First-principles data

Formula; Space group; Theory; Result
Pt4Pd5Sc4; I4/m; r2SCAN; "Sc-3d N(E_F) per eV per Sc atom 0.43; Pd-4d N(E_F) per eV per Pd atom 0.15; Pt-5d N(E_F) per eV per Pt atom 0.25"
In3Au3Ca; Pmmn; r2SCAN; "Ca-3d N(E_F) per eV per Ca atom 0.27; Au-5d N(E_F) per eV per Au atom 0.068; In-5s N(E_F) per eV per In atom 0.088; In-5p N(E_F) per eV per In atom 0.37"
Zn2Au6Cu; C2/m; r2SCAN; "Cu-3d N(E_F) per eV per Cu atom 0.090; Au-5d N(E_F) per eV per Au atom 0.065; Zn-3d N(E_F) per eV per Zn atom 0.005"
Hf2MnGa; P4/mmm; r2SCAN; "Hf-5d N(E_F) per eV per Hf atom 0.25; Mn-3d N(E_F) per eV per Mn atom 0.15; Ga-4s N(E_F) per eV per Ga atom 0.004; Ga-4p N(E_F) per eV per Ga atom 0.040"